SnSb2Te4 (space group R-3m), sheet, 2 layers by HSEsol → calculated minimum direct energy gap 0.557 eV
Janus PtSSe (space group P3m1), sheet, 1 layer by PET-MAD-S 1.6 (machine-learned potential) (remark: doubtful: it includes the strain energy of another functional's geometry) → enthalpy of formation -0.43 eV per atom